Calculated properties

PBEsol+D3 predicts that InAl2P2As (I-4m2) (+3% biaxial strain in the (001) plane, other dimensions held) has an energy relative to the unstrained cell of 20.31 meV/atom and a mean in-plane stress, positive in tension of 4.458 GPa.
PET-OMat-S (machine-learned potential) gives Pb2SnS2Se (I4/mmm) (+1.5% equibiaxial strain in (001), other strain components zero) an energy relative to the unstrained cell of 4.796 meV/atom and a mean in-plane stress, positive in tension of 1.804 GPa.
SevenNet-l3i5 (machine-learned potential) gives beta-beryllium oxide (shear strain of +1.5% between the [100] and [001] directions) an energy relative to the unstrained cell of 0.650 meV/atom and a shear stress of 1.902 GPa.
DFT (LDA) gives Nowotny–Juza lithium zinc nitride ((111) in-plane biaxial strain of +3%) an energy relative to the unstrained cell of 14.11 meV/atom and a mean in-plane stress, positive in tension of 7.792 GPa.
PBEsol+D3 predicts that cristobalite-type BPO4 (I-4) (+1% biaxial strain in the (110) plane) has an energy relative to the unstrained cell of 1.183 meV/atom and a mean in-plane stress, positive in tension of 1.883 GPa.
CHGNet 0.3.0 (machine-learned potential) predicts that WC-type niobium nitride (P-6m2) (ε_[11-20] = +1%, uniaxial) has an energy relative to the unstrained cell of 0.556 meV/atom and a uniaxial stress, positive in tension of 1.589 GPa.
CHGNet 0.3.0 (machine-learned potential) gives Zr2N2S (P-3m1) ((0001) in-plane biaxial strain of +3%) an energy relative to the unstrained cell of 15.86 meV/atom and a mean in-plane stress, positive in tension of 5.352 GPa.
DFT-PBE predicts that face-centered cubic aluminum (ε_[001] = -2%, uniaxial) (remark: doubtful) has an energy relative to the unstrained cell of 2.628 meV/atom.
SevenNet-0 (machine-learned potential) predicts that zinc-blende boron nitride (ε_[110] = -1%, uniaxial) has an energy relative to the unstrained cell of 1.154 meV/atom and a uniaxial stress, positive in tension of -6.270 GPa.
PET-OMAD-S (machine-learned potential) gives hcp Re (P63/mmc) (-1.2% biaxial strain in the (0001) plane) an energy relative to the unstrained cell of 6.495 meV/atom and a mean in-plane stress, positive in tension of -5.830 GPa.
AM05 predicts that cubic BAs (F-43m) (-1.2% biaxial strain in the (110) plane) has an energy relative to the unstrained cell of 4.537 meV/atom and a mean in-plane stress, positive in tension of -4.465 GPa.
PET-MAD-S 1.6+D3(BJ) (machine-learned potential) predicts that hexagonal Li3P (P63/mmc) (+2% biaxial strain in the (11-20) plane) has an energy relative to the unstrained cell of 3.867 meV/atom and a mean in-plane stress, positive in tension of 2.092 GPa.
MEAM (force field) predicts that 3C-SiC (F-43m) (+3% biaxial strain in the (110) plane) has an energy relative to the unstrained cell of 25.55 meV/atom and a mean in-plane stress, positive in tension of 12.84 GPa.
PET-MAD-S 1.6 (machine-learned potential) predicts that galena (lead sulfide) (+3.6% equibiaxial strain in (001), other strain components zero) has an energy relative to the unstrained cell of 28.90 meV/atom and a mean in-plane stress, positive in tension of 4.329 GPa.
DFT (LDA) gives tetragonal platinum(II) sulfide (under uniaxial strain of +3% in the [001] direction, other dimensions fixed) an energy relative to the unstrained cell of 16.85 meV/atom and a uniaxial stress, positive in tension of 9.659 GPa.
DFT (LDA) predicts that zinc-blende gallium arsenide (F-43m) (ε_[110] = -1.2%, uniaxial) has an energy relative to the unstrained cell of 1.215 meV/atom and a uniaxial stress, positive in tension of -1.475 GPa.